Calculated properties

Calculations on Hf0.5Zr0.5O2:Pb (Pca2₁, 6.25% cation-site substitution, 3.12% of O sites vacant for charge balance) (stress-free, one quasi-random Hf15Zr15Pb2O62 cell, single domain, axis 1 the long one and 3 along the polarization as counted from fluorite) with r2SCAN+rVV10 (remark: not checked against measurements) yield an elastic constant C11 of 351 GPa, an elastic constant C22 of 343 GPa, an elastic constant C33 of 343 GPa, an elastic constant C23 of 112 GPa, an elastic constant C13 of 99 GPa and an elastic constant C12 of 126 GPa.
Calculations on F migration by the interstitial mechanism in alpha-Al2O3 (space group R-3c) (path: the lowest for long-range travel within one plane, charge +1) with DD-r2SCAN (remark: a rival form or path lies close; not checked against measurements) yield a lowest principal value of the saddle's elastic dipole less the ground state's orientation average (positive if it expands the crystal) of -8.2 eV, a middle principal value of the saddle's elastic dipole less the ground state's orientation average (positive if it expands the crystal) of -6.4 eV and a highest principal value of the saddle's elastic dipole less the ground state's orientation average (positive if it expands the crystal) of 7.2 eV.